DFT results

BLYP predicts that MoPd2 (R-3m) has an atomic volume of 16.2 A^3/atom.

HISS gives the (110) facet of Sc4CoCu3 (P4/mmm) (t_film = 8.9 Å) a magnetic moment per atom of 0.03 μB/atom.

PBEsol+D3(BJ) predicts that RbNaSe (P4/nmm) has an electron effective mass m* of 0.23 m₀.

r2SCAN predicts that the (10-10) facet of YZr2N3 (P-3m1) (t_film = 14.2 Å) has a surface formation energy of 2.77 J m-2.

PBEsol gives NaAgCdSe2 (P3m1) a lowest optical phonon frequency at Γ (imaginary shown as negative) of 37.12 cm-1.

r2SCAN+D3(BJ) gives the (100) facet of In2GaAs3 (Cmc21) (t_film = 4.1 Å) a valence band maximum below the vacuum level of 5.57 eV.

PBEsol predicts that CaMg2Cu4 (I4/mcm) has an atomic volume of 16.9 A^3/atom.

Experiment gives Fe2B (I4/mcm) a = 5.109, c = 4.248 Å (CuAl2 type). PBEsol gives Fe2B (iron hemiboride) (I4/mcm) an a-axis length of 4.984 angstrom and a cell parameter along the c axis of 4.157 angstrom.